| compound | symmetry | case | functional | remark | result |
|---|---|---|---|---|---|
| a free-standing (101) film of 8 cation layers cut from polar orthorhombic (Pca21) HfO2 | - | polar axis c, at -1.5% biaxial strain, bare | HSE06 on r2SCAN+rVV10 geometries | not checked against measurements; includes the effect of the field from its faces' net charge; it may have no barrier to the lower form; only metastable | surface excess energy per unit area, averaged over both sides and referenced to the equally strained crystal 1.968 J m⁻²; formation energy from unstrained monoclinic (P21/c) bulk 637.3 meV per cation |
| NF$_3$ adsorbed on θ-TaN(0001) terminated by a complete layer of NH at the sites of the next N | - | coverage 1.12 per nm², reacted: split into NF (on Ta) and 2 × F (on Ta), 2 F-N bonds opened | r2SCAN+rVV10 | not checked against measurements; an idealized termination; other products may be lower | energy of reactive adsorption from the gas phase, negative for exothermic adsorption -5.03 eV |
| RhCl(PF3)2(ads) on Al-precovered Rh(211) with an Al areal density of 5.6 × 10^14 cm⁻² | - | periodic surface cell of 1.78 square nanometres | r2SCAN+rVV10//rev-vdW-DF2 | the same calculation in rev-vdW-DF2 missed its lab check on clean surfaces; an adsorbed state may be short-lived; it may split as it lands; a bond is so stretched that an adsorbate may be little more than its pieces; the clean surface was searched harder than the layer; the slab's lower magnetic state isn't used | ΔE$_{ads}$ relative to the clean surface (positive = weaker adsorption) 0.53 eV |
| amorphous In-Ga-Zn oxide (In:Ga:Zn = 1:2:1) | - | Ga atom (neighbours O at 1.83, 1.83, 1.87 and 1.90 Å; nearest metal Ga at 3.10 Å), defect-free, quenched sample 5 | r2SCAN ΔSCF | not checked against measurements; a learned potential made the glass | XPS chemical shift ΔE$_b$ of the Ga 2p level relative to its mean in the defect-free film 0.21 eV |
| Si(110), with one H on each top Si atom, then modified (added HCl: 1.6 per nm²) | - | recoil ejection of SiHCl2 from the surface, kick along the outward normal to the group SiHCl2 as a whole, which has 1 Si-Si bond to the surface and whose Si lies 1.09 Å below the highest atom, 1.25 nm² cell at 0 K | r2SCAN molecular dynamics | this method missed its lab check on differences between elements' cohesive energies; the threshold for a recoil of one of its atoms alone could be quite different | recoil energy threshold 4.02 eV; ratio of the threshold recoil energy T$_{th}$ to the fixed-atom removal energy E$_{rem}$ 1.44 |
| clean amorphous InGaZnO$_4$ surface | - | band of the antisymmetric C-H stretch of CH3 bonded to Al (2 modes per cell) at the reacting site after the step AlMe2* → AlMe* + Me* (earlier: AlMe3 monomer dissociates at its bond to Me), 1.2 nm² cell | r2SCAN+rVV10 | one small patch, and a learned potential made the glass; the product may have lower forms | average length of the bonds undergoing the stretching vibration 1.095 angstrom; longitudinal interatomic force constant (Cartesian IFC) of the bond 29.9 eV/Å² |
| ZrSiO4 | I41/amd | vacancy of Si next to interstitial H, charge -3, atom: Zr with 8 O at 1.92 to 2.38 Å, 3.5 Å from the defect | DFT (r2SCAN) | - | net Bader charge on Zr in the ground state 2.67 e; change in Zr Bader charge relative to the perfect crystal -0.08 e |
| first transition state in the aqueous cleavage of the Si-O bond of Si(OH)F2-OH by H2PO4⁻ | - | 3 further explicit waters, etchant at 1 mol/L, associative path; at this point: Si-O forms | B3LYP-D4/C-PCM | - | internuclear distance of the scissile Si–O bond to the leaving group 1.637 angstrom; magnitude of the imaginary vibrational frequency 123 cm-1; length of the forming Si–O bond 2.284 angstrom; forming bond–leaving group bond angle 82 deg |
| amorphous Ga-Zn-O with Ga:Zn = 1:1 | - | Zn atom (bonded to 5 O; to 4 O without the defect; 2.58 Å from the defect) at interstitial H (charge -1; as a hydroxyl; nearest metals Ga at 2.5 Å, Zn at 2.6 Å, Zn at 2.8 Å, Zn at 2.8 Å and Ga at 3.1 Å) | DFT (r2SCAN) | not checked against measurements; a learned potential made the glass; metals trap two of the electrons; includes a lasting rearrangement of the glass; without the cell's charged background, about 0.2 eV higher per unit of positive charge; with the core hole its sign may differ | initial-state ΔBE(Zn 1s) vs. the Zn mean in the defect-free film 0.36 eV; initial-state ΔBE(Zn 1s) vs. the same atom without the defect -0.70 eV |
| one Ti atom adsorbed on the Cu(110) slab with an applied equibiaxial tensile strain of 3% | - | - | r2SCAN+rVV10 | the adatom is metastable, as it's lower once it enters or rearranges the surface | closest Cu separation at the energetically most favourable adsorption site 2.46 angstrom; height h at the preferred adsorption site, above the top atom of the clean surface 1.27 angstrom; net atomic charge from Bader analysis at the most stable site 1.05 e; magnitude of the adatom's Hirshfeld magnetic moment (spin only) at the lowest-energy site 1.67 μB |
| diffusion of the N vacancy along the Σ7 (321)[-111] symmetric tilt grain boundary in rock-salt TiN | - | - | DFT (PBEsol) | not checked against measurements | activation energy for migration along [-111] 2.66 eV; activation energy for migration along [1-45] 2.66 eV; lowest activation energy for migration along the boundary minus that in the bulk -1.06 eV; migration barrier in the easiest direction minus the bulk's, plus the segregation energy -1.51 eV |
| [VO(C$_6$H$_4$O$_2$)(OH)$_2$(H$_2$O)]- (solvent: water) | - | distorted octahedral, singlet, ligand bound by 2 phenolic O; ligand, in any protonation state: catecholate | B3LYP-D4/C-PCM with no outer waters | - | highest harmonic vibrational frequency 3846 cm-1 |
| interstitial O near the interface of orthorhombic Hf0.5Zr0.5O2(100) on amorphous SiO2 | - | 1.3 Å into the amorphous SiO2 from interface 1, bonded to 1 O + 1 Si at charge 0, bonded to 1 Hf + 1 Si at charge -2, Fermi level at the VBM of orthorhombic Hf0.5Zr0.5O2, against O2 molecules | DFT (r2SCAN) | one site in one model; not checked against measurements | ΔE$_f$, charge state 0 0.87 eV; ΔE$_f$, charge state -1 2.63 eV; ΔE$_f$, charge state -2 3.47 eV |
| HfZrO$_4$ | Pc, #7 | $\mathrm{Ga_{Hf}}$-$\mathrm{Va_{O}}$ pair, polar orthorhombic phase, Hf and Zr in alternate (001) planes, charge -2, spin 1/2, on the O site with 2 Hf and 1 Zr at a mean 2.11 Å, about C1 symmetry, nucleus: Zr with 7 O at 2.05 to 2.30 Å, with the most spin | DD-PBE0 on HSE06 geometries | hardly checked against measurements for such a metal; the orbital term is left out, and may be large; the isotropic part lacks core polarization | anisotropic component (A∥ − A$_{iso}$)/2 of the ⁹¹Zr hyperfine tensor -12.5 MHz |
| amorphous organosilicate dielectric (SiCOH) with a CH$_2$ bridge fraction of 0.25 (model composition Si$_{32}$C$_{16}$O$_{48}$H$_{32}$) | - | reaction Si-C + H2S → Si-SH + H-C of one molecule with one Si-C bond, at one 1.84 Å bond picked as typical, with the attacked Si bonded to 3 O and 1 C, and the leaving C to 2 H and 2 Si at angles of 110°, 110° and 110° to the bond | r2SCAN+rVV10 | the glass is a bond-switching model | ΔZPE of the pre-reaction complex (vs. free molecule + bare glass) 0.03 eV; zero-point energy correction to the reaction energy (relative to the free gas and the empty glass) 0.14 eV |
| Al(iPr-amd)Cl adsorbed on Al/Cu-terminated θ-CuAl2(101) | - | iPr-amd: N,N'-diisopropylacetamidinate | rev-vdW-DF2 | - | total net Bader charge summed over the adsorbate atoms 0.29 e; ΔWF on adsorption, 1.88 nm² per adsorbate -0.72 eV; highest adsorbate normal-mode frequency (harmonic approximation) 3061 cm-1 |
| Zn-substituted AlSb (F-43m, 3.12% Zn occupancy on the Al site, 5.4×10²⁰ cm⁻³) | - | periodic array of neutral dopants, at the undoped r2SCAN+rVV10 lattice, no spin-orbit coupling | TASK on r2SCAN geometries | not checked against measurements | conduction band energy at the L point with respect to the CBM in the pristine host 0.373 eV; change in L-valley energy upon doping, measured from the conduction band edge -0.012 eV; CBM-referenced Gamma-valley energy of the dopant-free host 0.956 eV; doping-induced shift of the Γ valley relative to the conduction band edge -0.023 eV |
| β-Si$_3$N$_4$(0001) with 6.0 NH$_2$/nm² and 6.0 NH/nm² | - | band of the bend of NH bonded to two Si (mixed with the antisymmetric Si-N stretch of NH bonded to two Si; the lower in wavenumber of 2 such; one mode per cell) at the reacting site after the step Ru(dmbd)(CO)3 → Ru(dmbd)(CO)2* + CO (dmbd = 2,3-dimethylbutadiene), 1.5 nm² cell | rev-vdW-DF2 | not checked against measurements; the product may have lower forms | I$_{IR}$ per cell (E ⊥ surface) 11 km/mol |
| vapor-phase conversion of RhCl3 to Rh(N(CH3)2)Cl2 by protonolysis with HN(CH3)2 (byproduct HCl) | - | - | r2SCAN-D4//ωB97X-D3(BJ) | the same calculation in ωB97M-V missed its lab check on transition metals' reaction enthalpies; a ground state's spin is unsure | molar reaction enthalpy Δ$_r$H at T = 298 K -63.5 kJ mol⁻¹ |
| amorphous Al$_2$O$_3$ bearing 7.2 OH groups per square nanometer | - | Si atom (bonded to 4 O) of intact adsorbed Si(OEt)4, coverage 0.45 per nm² | PBEsol ΔSCF on r2SCAN+rVV10 geometries | not checked against measurements; one small patch, and a learned potential made the glass; the surface is metastable, as it has a lower form | core-level Si 2p3/2 binding-energy shift (relative to Si bonded to 4 O in gaseous Si(OEt)4) 0.73 eV |
| I atom transfer from adsorbed SiH$_2$I to the Si-terminated Mo$_5$Si$_3$(110) surface, leaving SiH$_2$* | - | - | r2SCAN+rVV10//rev-vdW-DF2 | not checked against measurements | ΔE$_{rxn}$ (species adsorbed separately) -0.43 eV |
| MgO | - | $\mathrm{Zr_{Mg}}$, charge 0, spin 1, about D4h symmetry, nucleus: O with 6 Mg at 2.08 to 2.12 Å, 4.73 Å from the atom with the most spin, mean of 8 alike | hybrid DFT (HSE06) | - | ¹⁷O principal hyperfine coupling constant (smallest in magnitude) -0.36 MHz; ¹⁷O principal hyperfine coupling constant (middle by magnitude) -0.37 MHz; ¹⁷O principal hyperfine coupling constant (largest in magnitude) -0.75 MHz; core contribution to the ¹⁷O Fermi contact term 0.02 MHz |
| amorphous In-Ga-Zn oxide (In:Ga:Zn = 5:1:6) | - | Ga atom (bonded to 4 O; 3.52 Å from the defect) at an O vacancy holding one H (charge +1; as H on metal; the missing O was bonded to 3 In; nearest metals In at 2.1 Å, In at 2.3 Å, In at 2.5 Å, Zn at 3.4 Å and In at 3.5 Å) | DFT (r2SCAN) | not checked against measurements; a learned potential made the glass; without the cell's charged background, about 0.2 eV higher per unit of positive charge; with the core hole its sign may differ | initial-state ΔBE(Ga 1s) vs. the Ga mean in the defect-free film 0.32 eV; initial-state ΔBE(Ga 1s) vs. the same atom without the defect 0.07 eV |
| N$_2$O* → N$_2$* + O* on Mo(110) already carrying 4.5 × 10¹⁴ N(CH$_3$)$_2$/cm² | - | 1.12 nm² cell | optB88-vdW//rev-vdW-DF2 | the same calculation in rev-vdW-DF2 missed its lab check on clean surfaces' barriers; an adsorbed state may be short-lived; it may split as it lands; the barrier may be far too high, as the path may not begin at the reactant's lowest pose; the barrier may be far too high, as the top wasn't joined to the reactant; no saddle, as the path falls straight to the products | top of the proposed energy profile, referenced to the adsorbed reactant 0.28 eV |
| amorphous In-Zn oxide (In:Zn = 2:1) | - | In atom (bonded to 5 O at 2.09 to 2.24 Å), defect-free, quenched sample 6 | DFT (r2SCAN) | such values missed their lab check, which had only other elements; a learned potential made the glass | QCC C_Q for In-115 159 MHz; η (EFG) 0.56 |
| scission by aqueous H$_2$PO$_4$⁻ of the Ti–N bond in a Ti(OH)$_3$-NHTi(OH)$_3$ cluster modeling the oxidized surface of titanium nitride | - | 3 further explicit waters, etchant at 1 mol/L, a path on which the metal first binds the new group | PBE0-D3(BJ)/SMD//B3LYP-D4 | this method missed its lab check; includes the metal's uptake of water; the metal may hold too few waters; forms with a further bridge, which can be much lower, were left out | relative Gibbs energy of the pre-reactive complex (25 °C, separated reactants as zero) -24.4 kJ mol⁻¹; Gibbs energy of activation Δ‡G for TS1 measured from the isolated reactants (formation of the Ti-O bond, 25 °C) -6.0 kJ mol⁻¹; relative free energy ΔG of IM1 at 25 °C (bond still intact, new ligand other than water at the metal centre, separated reactants taken as zero) -63.8 kJ mol⁻¹; Gibbs energy of the Ti–O bond-forming transition state (TS2) at 25 °C measured from the reactants at infinite separation -40.6 kJ mol⁻¹; Gibbs energy of the 2nd intermediate with respect to the infinitely separated reactants at 25 °C (bond retained, new group other than water coordinated to the metal) -53.6 kJ mol⁻¹; Gibbs free energy of TS3 (Ti-N bond cleavage) relative to the separated reactants at 25 °C -40.1 kJ mol⁻¹ |
| Sb2Te3 | - | recoiling Te atom, tetradymite structure, bonded to 3 Sb, 140-atom cell at 0 K, at r2SCAN+rVV10's lattice, kicked about 3° off [11-20], 42° from pointing at a bonded neighbour, on a line that passes 0.2 Å from the Te atom 4.3 Å ahead | r2SCAN molecular dynamics | not checked against measurements; the damage lies in a narrow window, as a stronger kick left none; from the kinematics of one head-on collision with a free atom | minimum xenon ion kinetic energy to reach the recoil threshold for any stable defect 7.93 eV; minimum electron kinetic energy to reach the recoil threshold for any residual lattice damage 345 keV |
| H-terminated AlN(0001) apart from the reaction site | - | reaction GaCl(g) + NH2* → NH(GaHCl)* (insertion in a surface bond) at a surface Al atom, H on three top atoms in four, a neighbouring Al bears H, 1.00 nm² cell | rev-vdW-DF2//r2SCAN+rVV10 | not checked against measurements; a lower path may exist; other bonds change too; the surface rearranged as it relaxed | E$_a$,rev 1.76 eV |
| OH-terminated α-cristobalite SiO$_2$(101) with 4.9 OH nm⁻² as single silanols | - | reaction O-H* + B(NMe2)3 → O-B(NMe2)2* + HNMe2 (first ligand exchange), 1.63 nm² cell | r2SCAN+rVV10 | - | highest occupied orbital energy E$_{HOMO}$ of the reacted slab (vacuum level at zero, any gaseous product desorbed) -4.99 eV; lowest unoccupied orbital energy of the slab on the vacuum scale after the step, once any gaseous product has left -1.23 eV; post-step minus pre-step surface dipole moment per cell (outward positive, any released gas excluded) 0.34 e Å |
| Cl stripping from SiCl$_3$N(C(CH$_3$)(NCH(CH$_3$)$_2$))(CH(CH$_3$)$_2$)* to SiCl$_2$N(C(CH$_3$)(NCH(CH$_3$)$_2$))(CH(CH$_3$)$_2$)* + Cl* on NiSi(010) with Ni/Si termination (axes b < a < c) | - | - | rev-vdW-DF2 | - | length of the breaking Si-Cl bond in the transition state 2.22 angstrom; absolute value of the transition-state imaginary frequency, frozen slab 43 cm-1; Bader charge on the adsorbate in the transition state (net) -1.61 e; ZPE correction to the forward barrier -0.02 eV |
| N diffusion along the coincidence interface of Mo(110) with bcc Ta(110) | - | matched at 9:8 surface cells, rotated by 19.5°, Ta strained by 1.1% and 1.1% | DFT (PBEsol) | the same calculation in r2SCAN missed its lab check; an idealized interface; metastable, as the host can rebuild around the defect; the defect probably lies lower away from the interface; an atom of the conductor has entered the other material | [-111] diffusion activation energy, migration plus any defect formation 1.35 eV; [1-12] diffusion activation energy, migration plus any defect formation 1.38 eV; change in diffusion activation energy from bulk to boundary (direction of lowest activation energy) 0.55 eV; E$_a$,gb(min) − E$_a$,bulk + ΔE$_{seg}$ -1.34 eV |
| the reaction Si3H8* → SiH3SiH2* + SiH3* on Si-terminated IrSi(011) (axes b < a < c) precovered with 5.1 F per nm² | - | 1.57 nm² cell | harmonic transition-state theory on optB88-vdW//rev-vdW-DF2 | the same calculation in rev-vdW-DF2 missed its lab check on clean surfaces' barriers; an adsorbed state may be short-lived; it may split as it lands; the surface itself rearranges; only an estimate, as no saddle converged; further bonds break past the saddle | log₁₀ of the forward rate constant k$_f$ (s⁻¹) at 200 °C 6.2; log₁₀ of the forward rate constant k$_f$ (s⁻¹) at 300 °C 7.1; log₁₀ of the forward rate constant k$_f$ (s⁻¹) at 400 °C 7.8 |